Within GGA-PBEsol, Ru2Co3Ni3 in P4mm (lattice parameters set to Fe2Co3Ni3 values) is found to have a density of states N(E) averaged over approximately E_F ± 0.2 eV of 1.548 states/eV per atom, a spin polarization near E_F of -6.12 % and a max. atomic spin moment m_s of 0.935 μ_B.

rock-salt CrN in Fm-3m was studied in CHGNet 0.3.0 (machine-learned potential) (remark: not the ground state), where its longitudinal acoustic velocity (polycrystalline average) equals 6.036 km s⁻¹, its transverse wave speed c_T in a polycrystalline solid equals 2.710 km s⁻¹ and its θ_D from the mean sound velocity equals 437.6 K.